r2SCAN+U+rVV10 run on HgTiI3 (space group P-6c2) finished: basal-plane hole effective mass = 6.0 m0, effective hole mass along the crystallographic c axis = 0.26 m0
r2SCAN+rVV10 run on Ba2SnS4 (space group P2_1/c) finished: effective hole mass parallel to b = 2.5 m0, effective mass of holes at 7° to the a-axis = 3.4 m0, hole mass 7° off the ab-plane normal = 14 m0
r²SCAN run on FrNp2O6 (space group P-1) finished: effective hole mass m_h parallel to [101] = 8.5 m0
r²SCAN run on GaPO4 (space group R-3) finished: effective hole mass along the crystallographic c axis = 48 m0
r2SCAN+rVV10 run on Nb2S9 (space group P-1) finished: hole mass 40° off the ab-plane normal = 2.3 m0, hole effective mass at 14° from the b axis = 3.7 m0, effective mass of holes at 39° to the a-axis = 9.4 m0
r²SCAN run on BaSr4Au2O8 (space group I4/mmm) finished: basal-plane hole effective mass = 1.4 m0, effective hole mass along the crystallographic c axis = 3.5 m0
r²SCAN run on Ca2MgWO6 (space group I4/m) finished: basal-plane hole effective mass = 4.0 m0, effective hole mass along the crystallographic c axis = 2.2 m0
r²SCAN run on ordered Ba0.5Sr1.5Sn (space group Pmc2_1) finished: hole effective mass along a = 0.17 m0, effective hole mass along the crystallographic c axis = 0.88 m0, effective hole mass parallel to b = 2.8 m0
r2SCAN+rVV10 run on C9H19B10N (space group P-1) finished: hole effective mass m_h* at 6° to the [101] axis = 5.7 m0, hole effective mass at 5° from the normal to the ac plane = 13 m0, hole eff. mass (25° from bc-plane normal) = 34 m0
r2SCAN+rVV10 run on Cs2AgPmI6 (space group P-3m1) finished: basal-plane hole effective mass = 1.3 m0, effective hole mass along the crystallographic c axis = 4.1 m0
r²SCAN run on K3Ba2RuO6 (space group C2/m) finished: hole effective mass along a = 2.6 m0, effective hole mass parallel to b = 38 m0
r2SCAN+U run on MgMn2Si4O12 (space group C2) finished: hole eff. mass (5° from bc-plane normal) = 2.8 m0, effective hole mass parallel to b = 3.9 m0, m_h at 5° to [001] = 12 m0
r2SCAN+rVV10 run on K2OsCl4F2 (space group I4/mmm) finished: basal-plane hole effective mass = 1.4 m0
r²SCAN run on LiTaSiO5 (space group P21/c) finished: m_h* normal to the bc plane = 1.7 m0, effective hole mass along the crystallographic c axis = 4.2 m0, effective hole mass parallel to b = 6.4 m0
r2SCAN+rVV10 run on Y2CuInTe4 (space group Cmcm) finished: effective hole mass parallel to b = 0.35 m0, hole effective mass along a = 0.53 m0, effective hole mass along the crystallographic c axis = 1.8 m0
r2SCAN+rVV10 run on CsAu2PSe4 (space group I222) finished: effective hole mass parallel to b = 0.46 m0, effective hole mass along the crystallographic c axis = 0.57 m0, hole effective mass along a = 2.1 m0
r2SCAN+U run on GaCrTaO6 (space group P4_2nm) finished: basal-plane hole effective mass = 2.2 m0, effective hole mass along the crystallographic c axis = 4.1 m0
r2SCAN+rVV10 run on PHF4 (space group P21/c) finished: effective mass of holes at 9° to the a-axis = 1.9 m0, effective hole mass parallel to b = 2.6 m0, hole mass 9° off the ab-plane normal = 23 m0
r2SCAN+rVV10 run on Gd2Ag2TeSe3 (space group Cm) finished: effective hole mass m_h parallel to [101] = 0.45 m0, effective hole mass parallel to b = 0.54 m0, m_h at 22° to [001] = 0.57 m0
r2SCAN+U+rVV10 run on Rb3Mn2GeCl9 (space group P-3m1) finished: basal-plane hole effective mass = 0.94 m0, effective hole mass along the crystallographic c axis = 6.5 m0
r²SCAN run on γ0-Li2MgSiO4 finished: effective hole mass along the crystallographic c axis = 2.7 m0, effective hole mass parallel to b = 7.1 m0, m_h* normal to the bc plane = 45 m0
r2SCAN+U run on NiSbO4 (space group Imma) finished: effective hole mass along the crystallographic c axis = 1.1 m0, effective hole mass parallel to b = 2.8 m0, hole effective mass along a = 3.2 m0
r²SCAN run on CuInZrS3 (space group P21/m) finished: effective hole mass parallel to b = 0.90 m0, hole effective mass m_h* at 9° to the [101] axis = 1.3 m0, hole effective mass m_h* at 6° to the [10−1] axis = 3.2 m0
r2SCAN+U+rVV10 run on RbMoBr6 (space group C2/c) finished: hole effective mass along a = 0.54 m0, effective hole mass parallel to b = 1.4 m0